Calculated properties

1. α-cristobalite SiO2(101) with 4.9 single silanols per nm², band of the O-H stretch of weakly hydrogen-bonded OH bonded to Si (the higher in wavenumber of 2 such; one mode per cell) at the reacting site after the step La-O-H* + HfCl4 → La-O-HfCl3* + HCl (earlier: LaCp3 binds at O-H and loses Cp as CpH, then H2O replaces the grafted group's Cp with OH, releasing CpH (twice)), 1.6 nm² cell: r2SCAN+rVV10 (remark: not checked against measurements; the product may have lower forms) out-of-plane IR intensity per cell 23 km/mol